r2SCAN+rVV10 gives a surface Ti atom (bonded to 6 O; 1.5 Å below the adsorbate-free surface's top heavy atom) beside intact adsorbed SiH2Cl2 on hydroxylated anatase TiO2(001) at a terminal OH coverage of 4.7 nm⁻² (areal coverage of 0.78 per square nanometer) (remark: the real surface's full reconstruction is left out; partly dissociated, with a bond stretched by over 18%) a shortest Ti–O bond of 1.80 Å and a length of the longest titanium–oxygen bond of 2.15 Å.